First-principles data

the aqueous [BiF(OH)(H2O)3]⁺ ion (singlet complex with a distorted square-pyramidal structure) was studied in B3LYP-D4/C-PCM with no outer waters, where its bond length d(Bi-F) equals 2.142 Å, its bond length R(Bi–OH) equals 2.116 Å, its distance from Bi to the nearest coordinated water oxygen equals 2.471 Å and its longest Bi–O(H2O) bond equals 2.604 Å.